First-principles data

Crystal; Symmetry; Case; Method; Remark; Classical activation energy for electron capture at charge +2, from the CC diagram [eV]
wurtzite GaN; P63mc; vacancy of Ga next to a vacancy of N, net spin 2 μB at charge +2 and 1 μB at charge +1; DD-r²SCAN; "from an extrapolated curve; such barriers missed their lab check, and real ones can be far lower"; 1.74